Calculated properties

alpha-tellurium dioxide (space group P41212), phosphorus substitutional on oxygen / HSE (remark: the host's gap may be too narrow; not checked against measurements) / charge-state transition level (+3/+1) referenced to the VBM 1.95 eV / charge-state transition level (+3/+1) under the CBM 2.24 eV / charge-state transition level (+1/0) referenced to the VBM 3.39 eV / charge-state transition level (+1/0) under the CBM 0.81 eV
OH on S's site in free-standing monolayer SnS (puckered) / rev-vdW-DF2 (remark: such values missed their lab check) / charge-state transition level (+1/-1) referenced to the VBM 1.08 eV / charge-state transition level (+1/-1) under the CBM 0.42 eV / CTL (+1/-1) w.r.t. vacuum -3.71 eV
alpha-beryllia, vacant beryllium site, total spin moment of 3 μB in the +1 charge state and 2 μB in the 0 charge state / r²SCAN (remark: this method missed its lab check) / charge-state transition level (+1/0) referenced to the VBM 0.47 eV / charge-state transition level (+1/0) under the CBM 8.08 eV
α-bismuth(III) selenide, manganese substitutional on bismuth / r2SCAN+rVV10 with HSE06 band edges (remark: spin-orbit coupling matters here, and is left out; less sure for a partly filled d or f shell; a charge may not be stable; this method missed its lab check) / charge-state transition level (+1/0) referenced to the VBM 0.02 eV / charge-state transition level (+1/0) under the CBM 0.79 eV / charge-state transition level (0/-1) referenced to the VBM 0.10 eV / charge-state transition level (0/-1) under the CBM 0.71 eV
InP (indium(III) phosphide), gold substitutional on indium, ground-state structure at each charge state q / DD-r2SCAN (remark: the spin is unsure) / charge-state transition level (0/-1) referenced to the VBM 0.52 eV / pressure coefficient of the energy separation from the VBM up to the (0/-1) level -1 meV/GPa / pressure derivative of the (0/-1) level depth below the conduction-band minimum 89 meV/GPa
bixbyite scandia, calcium substitutional on scandium, substitutional site 8a, coordination number 6 with O ligands, mean bond length at the site 2.12 Å / HSE (remark: the host's gap may be too narrow; not checked against measurements) / charge-state transition level (+1/-1) referenced to the VBM 0.92 eV / charge-state transition level (+1/-1) under the CBM 4.80 eV
monoclinic hafnia, pair made of lithium in an interstitial position and a titanium substitutional on hafnium, total spin moment of 1 μB in the 0 charge state and 2 μB in the -1 charge state / HISS (remark: this method missed its lab check) / charge-state transition level (0/-1) referenced to the VBM 5.45 eV / charge-state transition level (0/-1) under the CBM 1.12 eV
beta-gallium(III) oxide, pair made of a lithium substitutional on gallium and a calcium substitutional on gallium, ground-state structure at each charge state q / DD-r2SCAN (remark: not checked against measurements) / charge-state transition level (0/-1) referenced to the VBM 2.26 eV / pressure coefficient of the energy separation from the VBM up to the (0/-1) level -16 meV/GPa / pressure derivative of the (0/-1) level depth below the conduction-band minimum 60 meV/GPa
interstitial Ta in a-SiCN:H with 39 at.% H, ground-state site in each structural model, averaged over models / PBEsol on r2SCAN geometries (remark: not checked against measurements; the glass is a bond-switching model; an electronic state is unsure; inside a band) / charge-state transition level (+3/+2) referenced to the VBM -0.08 eV
beta-silicon nitride, pair made of a carbon substitutional on nitrogen and an aluminum substitutional on silicon, ground-state structure at each charge state q / HSE (remark: the pair may not be bound; its two charges lie on unlike sites or axes; not checked against measurements) / charge-state transition level (0/-1) referenced to the VBM 1.96 eV / pressure coefficient of the energy separation from the VBM up to the (0/-1) level 20 meV/GPa / pressure derivative of the (0/-1) level depth below the conduction-band minimum -6 meV/GPa
rhombohedral LAO (space group R-3c), copper substitutional on aluminum, total spin moment of 2 μB in the 0 charge state and 1 μB in the -1 charge state / r²SCAN (remark: this method missed its lab check) / charge-state transition level (0/-1) referenced to the VBM 1.75 eV / charge-state transition level (0/-1) under the CBM 2.64 eV
luzonite Ga3AlAs4, iron in an interstitial position, ordered alloy / r2SCAN with HSE06 band edges (remark: a lower state may be missing; less sure for a partly filled d or f shell; a charge may not be stable) / charge-state transition level (+2/+1) referenced to the VBM 0.13 eV / charge-state transition level (+2/+1) under the CBM 1.54 eV
O interstitial in amorphous In-Ga-O (In:Ga = 1:5), where at net charge 0 the defect is a peroxide dumbbell, its two O ends bound to Ga at 2.00/2.09 Å and 1.87/1.99 Å respectively / HSE (remark: a learned potential made the glass; not checked against measurements, and a related check on crystals missed; one site in one model; includes a lasting rearrangement of the glass) / charge-state transition level (0/-2) referenced to the VBM 1.84 eV
GaN (gallium(III) nitride), pair made of a vacant nitrogen site and an iron substitutional on gallium, net spin moment: 5 μB for charge +3, 4 μB for charge +2, metastable defect configuration for charge +3 / HISS (remark: this method missed its lab check) / charge-state transition level (+3/+2) referenced to the VBM 0.08 eV / charge-state transition level (+3/+2) under the CBM 3.98 eV
HfZrO4 (space group Pc), vacancy of O next to a vacancy of O, on the O site with 2 Hf + 1 Zr neighbours at a mean 2.11 Å and the O site with 2 Hf + 2 Zr neighbours at a mean 2.19 Å, net spin 0 μB at charge +2 and 1 μB at charge +1 / HISS (remark: this method missed its lab check) / charge-state transition level (+2/+1) referenced to the VBM 4.47 eV / charge-state transition level (+2/+1) under the CBM 2.02 eV
4H-silicon carbide (space group P63mc), pair made of hydrogen in an interstitial position and a phosphorus substitutional on carbon, C site with quasi-cubic stacking, spin magnetic moments of 0 μB in the +2 charge state and 1 μB in the +1 charge state, with the +1 state in a metastable atomic configuration / HISS (remark: one charge is never the lowest (negative U); it has rearranged away from the named sites; the pair isn't bound at some charges; this method missed its lab check) / charge-state transition level (+2/+1) referenced to the VBM 3.08 eV / charge-state transition level (+2/+1) under the CBM 0.61 eV
an adatom of O on free-standing monolayer SnO / dielectric-dependent range-separated hybrid r2SCAN (remark: the adatom has sunk in, nearly as a split interstitial; such values missed their lab check) / charge-state transition level (+2/0) referenced to the VBM 1.41 eV / charge-state transition level (+2/0) under the CBM 4.21 eV / CTL (+2/0) w.r.t. vacuum -5.65 eV
Dy2O3 (dysprosia) (space group Ia-3), titanium in an interstitial position / HSE (remark: a lower state may be missing; not converged with the cell's size; less sure for a partly filled d or f shell; a charge may not be stable; the host's gap may be too narrow; this method missed its lab check) / charge-state transition level (-1/-2) referenced to the VBM 5.40 eV / charge-state transition level (-1/-2) under the CBM 0.06 eV
Ga3AlP4 (space group P-43m), chromium substitutional on gallium, ordered alloy / HSE (remark: less sure for a partly filled d or f shell; this method missed its lab check) / charge-state transition level (+1/0) referenced to the VBM 0.42 eV / charge-state transition level (+1/0) under the CBM 1.87 eV / charge-state transition level (0/-1) referenced to the VBM 0.97 eV / charge-state transition level (0/-1) under the CBM 1.32 eV
zinc-blende SiGe (space group F-43m), Cu on Si's site, an ordered alloy, net spin 1 μB at charge 0 and 0 μB at charge -1 / r²SCAN (remark: the spin is unsure; this method missed its lab check) / charge-state transition level (0/-1) referenced to the VBM 0.22 eV / charge-state transition level (0/-1) under the CBM 0.55 eV
Si (silicon), substitutional titanium / HSE (remark: less sure for a partly filled d or f shell; this method missed its lab check) / charge-state transition level (0/-1) referenced to the VBM 0.97 eV / charge-state transition level (0/-1) under the CBM 0.17 eV; vs experimental value: Si (Fd-3m): defect level above the valence band = 0.26 eV (for Ti, acceptor), defect level below the conduction band = 0.09 eV (single crystal, for Ti, acceptor, -/0, DLTS)
Si2CN4 (silicon carbodiimide nitride) (space group Aea2), fluorine in an interstitial position / DD-RSH-CAM (remark: a lower state may be missing; the guest may have taken a host atom's site; the carriers may be the host's own; a charge may not be stable; this method missed its lab check) / charge-state transition level (+1/0) referenced to the VBM 0.17 eV
an extra Mo atom in amorphous AlN, mean over cells' lowest sites / PBEsol on r2SCAN geometries (remark: not checked against measurements; a learned potential made the glass; charge or spin leaves the guest in some cells) / charge-state transition level (+1/0) referenced to the VBM 1.65 eV
CdI2-type hafnium disulphide, lead substitutional on hafnium / G₀W₀@r2SCAN + r2SCAN+rVV10 relaxation energies (remark: spin-orbit coupling matters here, and is left out; a charge may not be stable; not converged with the cell's size; not checked against measurements) / charge-state transition level (-1/-2) referenced to the VBM 1.03 eV